## amorphous InGaZnO4 cooled from the melt at 3 K/ps, O atom (neighbours Ga at 1.95 Å (which has 4 O), Ga at 2.00 Å (4 O), In at 2.07 Å (4 O), Zn at 2.11 Å (5 O); 2.44 Å from the defect) at an O vacancy (charge +2; the missing O was bonded to 2 In, 1 Ga and 1 Zn; nearest metals Zn at 2.0 Å, In at 2.4 Å, Ga at 2.6 Å, In at 2.8 Å and Zn at 3.2 Å)
r2SCAN meta-GGA results
remark: not checked against measurements; a learned potential made the glass; without the cell's charged background, about 0.2 eV higher per unit of positive charge; with the core hole its sign may differ
initial-state O 1s core-level binding energy shift relative to the O average in the defect-free film: 1.19 eV
initial-state O 1s core-level binding energy shift relative to the same atom in the defect-free structure: 0.74 eV